With r²SCAN, we obtain for Al-substituting Si at the [001] symmetric tilt Σ5 (210) grain boundary in CsCl-type NiAl (one solute atom per 0.73 nm²) (remark: not checked against measurements; the host has moments that may be an artifact) a free-surface minus interface segregation energy per solute atom (Rice-Wang, negative = embrittling), with the most stable site on either fracture surface of -0.13 eV, a W_sep(segregated) − W_sep(clean), solute at the lowest-energy site on either fracture surface of -0.03 J m⁻² and a free surface segregation energy E_seg (bulk NiAl substitutional reference, solute in its lowest-energy site on either fracture surface, exothermic negative) of -0.41 eV.